{"formula": "alpha-aluminium oxide", "sg": "R-3c", "case": "Li_Al defect, charge -2", "xc": "hybrid DFT (HSE06)", "smallest eigenvalue of the on-site force-constant matrix of Li [eV/Å²]": 4.1, "middle eigenvalue of the on-site force-constant matrix of Li [eV/Å²]": 6.7, "largest eigenvalue of the on-site force-constant matrix of Li [eV/Å²]": 6.7}
{"formula": "bixbyite indium sesquioxide", "sg": "Ia-3", "case": "Li_In defect, C2-symmetric In site, charge -2", "xc": "DFT (PBEsol)", "remark": "rough, as an atom is too loosely held to be harmonic", "smallest eigenvalue of the on-site force-constant matrix of Li [eV/Å²]": 1.4, "middle eigenvalue of the on-site force-constant matrix of Li [eV/Å²]": 2.2, "largest eigenvalue of the on-site force-constant matrix of Li [eV/Å²]": 2.5}
{"formula": "ZnInGaO4", "sg": "R3m", "case": "Li on Ga's site, ordered model, charge -2", "xc": "DFT (r2SCAN)", "smallest eigenvalue of the on-site force-constant matrix of Li [eV/Å²]": 2.9, "middle eigenvalue of the on-site force-constant matrix of Li [eV/Å²]": 4.9, "largest eigenvalue of the on-site force-constant matrix of Li [eV/Å²]": 4.9}
{"formula": "rock-salt magnesium monoxide", "case": "Li_Mg defect, charge -1", "xc": "hybrid DFT (HSE06)", "isotropic on-site force constant of Li [eV/Å²]": 3.6}
{"formula": "zinc-blende carborundum", "case": "Liᵢ defect, charge +1", "xc": "DFT (r2SCAN)", "isotropic on-site force constant of Li [eV/Å²]": 14.7}
{"formula": "wurtzite aluminium nitride", "sg": "P6₃mc", "case": "Li_Al defect, neutral, 2 unpaired electrons", "xc": "DFT (PBEsol)", "remark": "its small supercell probably lowers the symmetry; rough, as its electronic state depends on the k-points; sensitive to a small gap between the defect's levels", "smallest eigenvalue of the on-site force-constant matrix of Li [eV/Å²]": 3.3, "middle eigenvalue of the on-site force-constant matrix of Li [eV/Å²]": 4.8, "largest eigenvalue of the on-site force-constant matrix of Li [eV/Å²]": 6.1}
{"formula": "carbon", "sg": "Fd-3m", "case": "Li_C defect, charge +1, 2 unpaired electrons, Li relaxed off the site", "xc": "DFT (r2SCAN)", "remark": "rough, as an atom is too loosely held to be harmonic", "smallest eigenvalue of the on-site force-constant matrix of Li [eV/Å²]": 1.7, "middle eigenvalue of the on-site force-constant matrix of Li [eV/Å²]": 19.3, "largest eigenvalue of the on-site force-constant matrix of Li [eV/Å²]": 19.5}
{"formula": "rutile SnO2", "sg": "P42/mnm", "case": "Li on Sn's site, charge -3", "xc": "hybrid DFT (HSE06)", "smallest eigenvalue of the on-site force-constant matrix of Li [eV/Å²]": 2.0, "middle eigenvalue of the on-site force-constant matrix of Li [eV/Å²]": 2.5, "largest eigenvalue of the on-site force-constant matrix of Li [eV/Å²]": 3.8}
{"formula": "diamond cubic elemental silicon", "sg": "Fd-3m", "case": "Li_Si defect, charge -1, 2 unpaired electrons", "xc": "DFT (r2SCAN)", "remark": "rough, as its electronic state depends on the k-points; rough, as an atom is too loosely held to be harmonic", "smallest eigenvalue of the on-site force-constant matrix of Li [eV/Å²]": 3.2, "middle eigenvalue of the on-site force-constant matrix of Li [eV/Å²]": 3.2, "largest eigenvalue of the on-site force-constant matrix of Li [eV/Å²]": 6.0}
{"formula": "monoclinic hafnium dioxide", "sg": "P2₁/c", "case": "Li_Hf defect, charge -3", "xc": "DFT (r2SCAN)", "remark": "rough, as an atom is too loosely held to be harmonic", "smallest eigenvalue of the on-site force-constant matrix of Li [eV/Å²]": 1.8, "middle eigenvalue of the on-site force-constant matrix of Li [eV/Å²]": 2.6, "largest eigenvalue of the on-site force-constant matrix of Li [eV/Å²]": 4.2}